Computed values

formula & symmetry & case & method & remark & result \\
\hline
iron cobalt silicide (FeCo$_{3}$Si$_{4}$) & #146 & - & v2-sregTM & - & density of states within about 0.4 eV of the Fermi level 0.486 states/eV per atom; spin polarisation near the Fermi level -36.74 %; largest spin moment on one atom 0.541 μB \\
Hf-Fe-Al compound HfFe$_{4}$Al & #216 & neutral Fe vacancy, periodic cell with 24 atoms & HSE06 & - & density of states within about 0.4 eV of the Fermi level 0.496 states/eV per atom; spin polarisation near the Fermi level -28.89 %; net spin moment of the cell 35.15 μB; largest spin moment on one atom 2.826 μB \\
BaMg6Ga4 & P-6m2 & - & HISS & - & density of states within about 0.4 eV of the Fermi level 0.260 states/eV per atom \\
NbW$_{3}$S$_{7}$Se & #156 & I at the Se position, substituted fraction x = 1/4 & LDA & - & density of states within about 0.4 eV of the Fermi level 0.181 states/eV per atom \\
hafnium titanium vanadium nitride (Hf$_{2}$Ti$_{2}$VN$_{5}$) & #166 & - & PBEsol & - & density of states within about 0.4 eV of the Fermi level 0.477 states/eV per atom \\
Au-Ag-In-Bi compound Au$_{4}$AgIn$_{3}$Bi$_{2}$ & #156 & - & PBEsol & - & density of states within about 0.4 eV of the Fermi level 0.386 states/eV per atom \\
PdCd & P4/mmm & - & TPSS & - & density of states within about 0.4 eV of the Fermi level 0.290 states/eV per atom \\
MnCoO4 & Imma & Cr substituting for Mn, 1 in 4 & r²SCAN+rVV10 & doubtful: the average over energy may be far from the value at the Fermi level itself, and can even change the other way & density of states within about 0.4 eV of the Fermi level 0.281 states/eV per atom; spin polarisation near the Fermi level -32.56 % \\
titanium chromium aluminum nitride (Ti$_{4}$CrAlN$_{2}$) & #187 & - & PBEsol & - & density of states within about 0.4 eV of the Fermi level 0.662 states/eV per atom; spin polarisation near the Fermi level -7.52 %; largest spin moment on one atom 2.190 μB \\
ordered BaCu$_{2}$Sn$_{0.5}$Ge$_{1.5}$ & #115 & - & PBEsol & doubtful: it relaxed to a cell whose proportions differ from the given one's by over 8% & density of states within about 0.4 eV of the Fermi level 0.499 states/eV per atom \\
La5Si3O & Fmmm & neutral La vacancy (14-fold site), 36-atom cell & HISS & - & density of states within about 0.4 eV of the Fermi level 0.526 states/eV per atom \\
magnesium iridium oxide (MgIr$_{2}$O$_{6}$) & #136 & neutral Mg vacancy, periodic cell with 36 atoms & vdW-DF-cx & - & density of states within about 0.4 eV of the Fermi level 0.513 states/eV per atom \\